Computed values

crystal	system	theory	remark	lasting energy change (of the relaxed slab holding the Ar and whatever left it, at rest, over the untouched slab and the free projectile) [eV]
amorphous SiO2 grafted with 4.1 Si-CH3 per nm²	one impact of a neutral 15 eV Ar atom, incident along the normal, on a line that passes 0.98 Å from H 1.2 Å above the top and 1.54 Å from H 1.4 Å above the top, slab at 0 K	PBEsol on r2SCAN geometries	not checked against measurements; a longer run might end differently; one trajectory, not a mean; a learned potential made the glass; too near zero to tell its sign	0.25